Computed values

3C-SiC (F-43m) with Mn on 3.12% of the C sites (1.5×10²¹ cm⁻³) (periodic array of neutral dopants, at the undoped r2SCAN lattice, site symmetry m, no spin-orbit coupling) was studied in r²SCAN (remark: not checked against measurements; another form is close in energy, and other methods may prefer it; the valence band edge is ill-defined), where its mean energy of the majority-spin Mn d level in the conduction band relative to the VBM equals 3.44 eV, its bottom of the majority-spin Mn d level in the conduction band, above the valence band edge equals 2.73 eV, its top of the manganese d level, majority spin, in the conduction band, above the valence band edge equals 4.07 eV, its filling fraction of the majority-spin Mn d state in the conduction band equals 0.0 % and its localisation on the Mn atom of the majority-spin Mn d band in the conduction band equals 33 %.